[HSE06 on r2SCAN geometries] amorphous Ga-Zn oxide (Ga:Zn = 5:1), Ga atom (bonded to 4 O at 1.82 to 1.88 Å), defect-free, quenched sample 7 (remark: such values missed their lab check; a learned potential made the glass): gallium-71 quadrupolar coupling C_Q = 15.5 MHz
[ωB97M-V//ωB97X-D3(BJ)] gaseous NbCl4(OSiMe3), name: tetrachloro(trimethylsiloxo)niobium: cation relaxation energy (E_relaxed − E_neutral geometry) = -1.10 eV, energy change of the anion on relaxation from the neutral geometry = -0.41 eV
[ωB97M-V/SMD//B3LYP-D4] aqueous Ti–O cleavage intermediate of Ti(OH)₃-OTi(OH)₃ (cluster model for TiO₂) with F⁻ as the attacking species, 2 further explicit waters, etchant at 1 mol/L, a path on which the metal first binds the new group; at this point: with the bond whole and a new group other than water on the metal: WBI of the Ti–O bond to the leaving group = 1.11, partial charge on the central Ti from IAO population analysis = 1.52 e, IAO charge on the leaving O = -0.79 e, Ti-F Wiberg bond order (new bond) = 0.70
[HSE06 ΔSCF on r2SCAN geometries] amorphous In-Ga-Zn oxide (In:Ga:Zn = 1:4:1), O atom (neighbours Ga at 1.91 Å (which has 4 O), Zn at 1.98 Å (4 O), In at 2.12 Å (6 O), In at 2.24 Å (5 O)), defect-free, quenched sample 7 (remark: not checked against measurements; a learned potential made the glass): core-electron binding energy shift ΔCEBE of O 1s from the O mean in the defect-free film = 0.42 eV
[TASK] Zn on Hf's site near the interface of amorphous HfO2 on amorphous InGaZn4O7, 1.0 Å into the amorphous HfO2 from interface 2, at a site bonded to 7 O (remark: one site in one model; includes a wider rearrangement of the stack; involves a charge at which the stack's own anions bond to each other; not converged with the cell's size; the same calculation in HSE06 missed its lab check): (+2/0) charge transition level above the VBM of amorphous InGaZn₄O₇ = 0.39 eV
[r2SCAN+rVV10//rev-vdW-DF2] the reaction cyclo[C(CH2)CCCHCH(O)]* → cyclo[C(CH)CCCHCH(O)]* + H* on Ir(100) (remark: the same calculation in rev-vdW-DF2 missed its lab check): reaction barrier measured from the adsorbed reactant = 0.82 eV
[transition-state theory on rev-vdW-DF2//r2SCAN+rVV10] otherwise clean (2×1)-Si(001) with a lone P atom right below the active site, reaction SiH2Cl* → SiH2* + Cl* (decomposition of an adsorbed fragment; the group's Cl moves to a surface Si atom that is three or more bonds from its site, and its Si atom bonds to a surface Si atom that is two bonds from its site) at the two atoms of one dimer (Si-SiH2Cl and Si-Cl), slab model with a 2.36 nm² lateral cell (remark: r2SCAN+rVV10 missed its lab check on barriers; the reference surface relaxed to a lower form): log10(k/s⁻¹) from the start of the reaction path at 400 °C = 10.6, log10(k/s⁻¹) from the start of the reaction path at 600 °C = 10.9, log10(k/s⁻¹) from the start of the reaction path at 800 °C = 11.1, log10(k/s⁻¹) from the start of the reaction path at 1000 °C = 11.2
[HSE06-D3(BJ)//r2SCAN+rVV10] otherwise clean germanium (001)-(2×1) surface, reaction B(C2H5)2* → BC2H5* + H* + C2H4(g) (β-hydride elimination; the group's β H atom goes to a surface Ge atom that is three or more bonds from its site) at the two atoms of one dimer (Ge-B(C2H5)2 and Ge-H), slab model with a 2.56 nm² lateral cell (remark: not checked against measurements; a spin crossing wasn't calculated; its electronic state is in doubt; the saddle covers only part of the step): barrier height = 1.75 eV, barrier for the back reaction of the adsorbed products = 0.25 eV
[ωB97M-V//r2SCAN+rVV10] hydroxylated (0001) surface of hexagonal La₂O₃ with 10.0 OH groups per nm², reaction O-TiCl3* + H2O → O-TiCl2(OH)* + HCl (co-reactant's ligand exchange; following O-H* + TiCl4 → O-TiCl3* + HCl; the grafted Ti is bonded to one O and two OH of the surface), slab model with a 1.20 nm² lateral cell (remark: not checked against measurements): adsorption energy of the reactant before it reacts (negative values mean binding) = -0.91 eV, net reaction energy including product desorption, from separated reactants to separated products = 0.51 eV, E(adsorbed products) − E(separated reactants), before desorption = 0.01 eV, energy required to desorb the gaseous product = 0.50 eV
[GGA-PBEsol] BaTiO3 (P4mm), tetragonal perovskite structure, in tension along [111], other stresses relaxed (remark: not checked against measurements; in r2SCAN the structure is unstable, or nearly so, even before it's strained; earlier instabilities weren't tested): engineering strain at the peak of the tensile stress–strain curve = 12.5 %
[r²SCAN] amorphous indium-gallium oxide (1:2 In:Ga), O atom (bonded to 1 In and 2 Ga; to 2 In and 1 Ga without the defect; 2.49 Å from the defect) at an O vacancy (charge +2; the missing O was bonded to 3 Ga; nearest metals Ga at 2.2 Å, Ga at 2.6 Å, Ga at 2.6 Å, Ga at 3.1 Å and Ga at 3.2 Å) (remark: such values missed their lab check; a learned potential made the glass; includes a lasting rearrangement of the glass): nuclear quadrupole coupling constant C_Q of ¹⁷O = 6.21 MHz, electric-field-gradient (EFG) asymmetry η = 0.45
[harmonic transition-state theory on RPBE//rev-vdW-DF2] elementary step *Al(CH₃CH(CH₂)CH₃)2Cl → *Al(CH₃CH(CH₂)CH₃)Cl + *CH₃CH(CH₂)CH₃ over the Al–Ru-terminated RuAl (110) facet: log10 of the forward rate constant in s⁻¹ at 200 °C = 11.1, log10 of the forward rate constant in s⁻¹ at 300 °C = 11.5, log10 of the forward rate constant in s⁻¹ at 400 °C = 11.7, log10 of the reverse reaction rate per site in s⁻¹ at unit coverages and 300 °C = 8.4, log10 γ at 300 °C, γ = reaction probability per gas-surface collision = -3.6